Hf2S2SeTe (Pm) (Pm order with 40% unlike pairs) was studied in BEEF-vdW (remark: doubtful: it includes the strain energy of another functional's geometry), where its total energy with respect to the Pm configuration with 60% unlike-atom pairs equals -9.529 meV atom⁻¹.